According to DFT (PBEsol), cubic PbTiO3 [Pm-3m] (started as Pm-3m) has a D$_{calc}$ of 8.373 g cm⁻³, a nearest-neighbor distance averaged over all atoms of 2.121 Å, a lattice constant a of 3.917 Å and a shortest Pb nearest-neighbor distance of 2.770 Å. Experiment gives it a = 3.96 Å (cubic perovskite). Experiment gives PbTiO3 (perovskite, P4mm) a density of 8.014 g/cm³ (from unit-cell volume).
According to DFT (PBE), hexagonal tantalum nitride [P6$_{3}$mc, hexagonal] has a D$_{calc}$ of 12.33 g cm⁻³, a nearest-neighbor distance averaged over all atoms of 1.977 Å, a lattice constant a of 3.152 Å, a c lattice constant of 6.103 Å and an average distance from the Ta site to its 4 nearest neighbors of 2.079 Å. Experiment gives TaN (phase not stated) a density of 14.4 g/cm³.